First-principles data

r²SCAN gives TiSmGe in No. 129 (remark: 4f moments left out) a largest atomic moment of 0.77 μB, a magnetisation of 0.08 T and a size of the spin polarisation at Fermi level of 21 %.
r2SCAN+rVV10 predicts that Sn15Cd8TcMg8As32 in No. 81 has a largest atomic moment of 0.58 μB, a magnetisation of 0.00 T and a lead of parallel spins over the best other order of -1 meV per magnetic atom.
r²SCAN gives Co3Pt7Ga2 in Immm a largest atomic moment of 2.23 μB, a magnetisation of 0.51 T, a size of the spin polarisation at Fermi level of 40 % and a lead of parallel spins over the best other order of 57 meV per magnetic atom.
r²SCAN gives WMn3N4 in No. 31 a largest atomic moment of 3.74 μB, a magnetisation of 0.00 T and a lead of parallel spins over the best other order of -276 meV per magnetic atom.
r²SCAN gives GaCu6Ni5 in No. 173 (remark: the magnetic order is undecided) a largest atomic moment of 0.47 μB, a magnetisation of 0.12 T, a size of the spin polarisation at Fermi level of 34 % and a lead of parallel spins over the best other order of 1 meV per magnetic atom.
r²SCAN predicts that WVC2 in No. 194 has a largest atomic moment of 0.38 μB, a magnetisation of 0.02 T and a size of the spin polarisation at Fermi level of 42 %.
r²SCAN gives MoO5P in No. 85 a largest atomic moment of 0.40 μB, a magnetisation of 0.00 T and a lead of parallel spins over the best other order of -1 meV per magnetic atom.
r²SCAN predicts that IrOs2FeMn2 in No. 12 has a largest atomic moment of 3.22 μB, a magnetisation of 0.01 T, a size of the spin polarisation at Fermi level of 10 % and a lead of parallel spins over the best other order of -113 meV per magnetic atom.